Computed values

Crystal & Symmetry & System & Method & Surface formation energy [J/m²] \\
\hline
Fe$_2$Pd$_6$B(100) & #225 & - & r2SCAN & 1.70 \\
Co$_2$TiIn(102) & #123 & - & r2SCAN & 1.94 \\
Co$_3$Ga(103) & #123 & - & r2SCAN & 2.01 \\
GdFe$_5$Al$_4$(110) & #47 & - & r2SCAN & 1.12 \\
TiMoN2 & P63/mmc & (10-12) surface & r2SCAN & 1.15 \\
rhenium selenide sulfide (ReSeS) & #2 & (100) surface plane & r2SCAN+rVV10 & 0.19 \\
Lu$_2$Cd(NO$_3$)$_8$(101) & #82 & - & r2SCAN & 0.12 \\
YIrW$_3$O$_{12}$(01$\bar{1}$2) & #148 & - & r2SCAN & 0.52 \\